{"formula": "zincite (zinc oxide)", "case": "platinum at the zinc position (Pt_Zn), neutral, 2 unpaired electrons, off-centre Pt", "xc": "GGA-PBEsol", "interatomic distance between Pt and the closest of the oxygen atoms neighboring it or its unrelaxed position [Å]": 2.01, "distance r(Pt–O) to the 2nd nearest of the O atoms adjacent to Pt or to its site before relaxation [Å]": 2.08, "Pt···O contact distance for the 3rd to 4th closest of the O atoms adjacent to Pt or to its site before relaxation [Å]": 2.25}